First-principles data

[r2SCAN shifted to the HSE06 gap] Cd2LaO2PuSb2 in P4mm, #99: static refractive index n(0) = 3.24, electronic contribution to the dielectric constant = 10.5, real refractive index (589 nm) = 3.51, static electronic birefringence = 0.101, birefringence value (Δn) at λ = 589 nm = 0.198, E_onset (direct absorption, α = 1/μm) = 1.33 eV
[r²SCAN] Ba2Mo15Se19 in R-3c, #167: formation energy per atom = -0.8 eV/atom